Simulation summary

cubic Mo (molybdenum) (No. 229), Pd randomly substituted for Mo, c = 3.0/100 per lattice site, no phonons, direction-averaged | r2SCAN + Kubo-Greenwood on PBEsol geometries | ρ0: 20.6 μΩ·cm | ρ_res/c (c = defect concentration): 6.9 μΩ cm per % of sites
bare Co(0001) substrate, ordered monolayer of the thiol C6H5F9S (R-SH → RS* + ½ H2, R = 1H,1H,2H,2H-perfluorohexyl), areal density 2.72 nm⁻², 1-molecule supercell | r2SCAN+rVV10 on rev-vdW-DF2 geometries (remark: not checked against measurements) | ΔE_rxn per molecule (vs uncoated surface + gas, negative if favourable): -2.11 eV | bare-surface work function Φ0: 5.10 eV
amorphous Ga2O3, O atom (bonded to 3 Ga; 3.70 Å from the defect) at an O vacancy with one H 2.4 Å away (charge -1; as H on metal; the missing O was bonded to 4 Ga; the metals nearest to the vacant site are Ga at 1.2 Å, Ga at 1.5 Å, Ga at 3.2 Å, Ga at 3.4 Å and Ga at 3.4 Å) | DFT-r2SCAN (remark: not checked against measurements; a learned potential made the glass; metals trap two of the electrons; without the cell's charged background, about 0.2 eV higher per unit of positive charge; with the core hole its sign may differ) | O 1s binding energy shift in the initial-state approximation, relative to the O mean in the pristine film: -0.42 eV | initial-state oxygen 1s core-electron binding energy minus that of the same atom without the defect: 0.04 eV
a-InGaZnO4 (6.9 OH/nm²), O atom (in C5H8InO3; bonded to H and In, and to In of the surface; donating an H bond to O) of the adsorbed product of the step O-In(acac)2* + H2O → O-In(OH)(acac)* + Hacac (earlier: In(acac)3 binds at O-H and loses acac as Hacac), adsorbed at a surface density of 0.86 × 10¹⁴ per cm² | r2SCAN ΔSCF on r2SCAN+rVV10 geometries (remark: not checked against measurements; one small patch, and a learned potential made the glass; the surface is metastable, as it has a lower form; the product may have lower forms) | ΔBE(O 1s) vs. gas-phase H2O (reference O bonded to 2 H): -4.37 eV | ΔBE_initial(O 1s) vs. O bonded to 2 H in H2O(g): -0.95 eV | final-state effect on the O 1s core-electron binding energy shift from O bonded to 2 H in gaseous H2O: -3.42 eV
amorphous In-Ga-Zn-O (In:Ga:Zn = 2:1:3), In atom (bonded to 6 O; 3.70 Å from the defect) at an O vacancy (charge +2; the missing O was bonded to 2 Ga and 2 Zn; nearest metals Ga at 2.1 Å, Zn at 2.2 Å, Zn at 2.4 Å, Ga at 2.4 Å and Zn at 3.2 Å) | LAK on r2SCAN geometries (remark: such values missed their lab check, which had only other elements; a learned potential made the glass) | ¹¹⁵In nuclear quadrupole coupling constant (C_Q): 65 MHz
cubic BN (boron nitride) (No. 216), B-site Si adjacent to a N vacancy, charge 0, spin 1, about C3v symmetry, nucleus: B with 4 N at 1.55 to 1.58 Å, 2.65 Å from the atom with the most spin, mean of 6 alike | r2SCAN on HSE06 geometries (remark: in a test radical the isotropic part was over 25% off the all-electron value) | isotropic hyperfine parameter a for ¹¹B: 2.53 MHz | ¹¹B anisotropic hyperfine constant b (A∥ = a + 2b): 0.69 MHz
a Si dangling bond (backed by two N and one O) with added Br near the interface of Si4O5N2 on Si(001), 4.1 Å into the amorphous Si4O5N2 from interface 1 | HISS (remark: one site in one model; shallow levels aren't counted; a lower structure may be missing) | q for all EF within the Si band gap: 0.00 e
WO3(001) (monoclinic, clean surface), ordered monolayer of the phosphonic acid C11H23O3P (R-PO(OH)2 → RPO3H* + H*, R = undec-10-enyl, H* on a surface anion), areal density 1.84 nm⁻², 1-molecule supercell | rev-vdW-DF2 (remark: this kind of calculation missed its lab check; protons moved, so the layer isn't quite the equation's product) | monolayer thickness (top atom of the uncoated surface to top atom of the molecules, excluding H): 6.0 Å